zinc blende Al0.75Sc0.25N with Zr on 18.8% of the cation sites and compensating vacancies on 6.25% of the cation sites, stress-free, one quasi-random Al24Sc12Zr9N48 cell
functional: r2SCAN+rVV10
ECN(Al): 4.0
mean interatomic distance from Al to its bonded neighbors: 1.908 Å
ECN(Sc): 4.1
mean interatomic distance from Sc to its bonded neighbors: 2.110 Å
ECN(Zr): 4.0
mean interatomic distance from Zr to its bonded neighbors: 2.068 Å